P_Si defect near the polar-face SiO₂/4H-SiC interface, interface 2: SiO₂ on C-face 4H-SiC(0001̄), depth in SiC: 1.4 Å, nearest neighbors of site: 4 C | DFT-HSE06 (remark: one site in one model) | net spin magnetic moment in charge state +1: 0.00 μ_B | P–C bond length, the shortest bond of the P atom, in charge state +1: 1.807 Å | IAO partial charge on P (charge state +1): 1.26 e
clean monoclinic HfO₂(1̄11) slab, surface Hf atom (bonded to 6 O, and to F of the adsorbate; 1.2 Å below the adsorbate-free surface's top heavy atom) beside intact adsorbed hexafluorobutadiene, surface coverage 0.76 nm⁻² | r²SCAN ΔSCF on r²SCAN+rVV10 geometries (remark: its lab check passed, but had no case like this; its calibration, in a metal, may not carry over; at best metastable, as a reacted form is lower; less sure for a transition metal in a compound) | Hf 4f7/2 core-level binding energy (CLBE, from the surface's pre-adsorption vacuum level, aligned to one measured peak): 21.88 eV
In atom dissolved interstitially in amorphous ZrB₂, starting positions at the largest voids, after relaxation, mean over sites | RPBE on r²SCAN geometries (remark: the same calculation in r2SCAN missed its lab check; a learned potential made the glass; some hops end in hardly any well; single hops understate the barrier to diffusion) | minimum single-hop barrier: 2.78 eV | solution energy at the saddle point of the lowest-barrier hop, relative to bulk In: 4.88 eV
α-quartz SiO₂(0001) with 9.7 geminal silanols per nm², band of the symmetric Si-C stretch of CH3 bonded to Si (mixed with the symmetric Si-O stretch of O bonded to two Si; one mode per cell) at the reacting site after the step O-H* + SiMe3(NMe2) → O-SiMe3* + HNMe2, cell area 1.4 nm² | r²SCAN+rVV10 (remark: the product may have lower forms) | d_avg of the bonds involved in the stretching mode: 1.858 Å | Cartesian interatomic force constant along the bond: 15.4 eV/Å²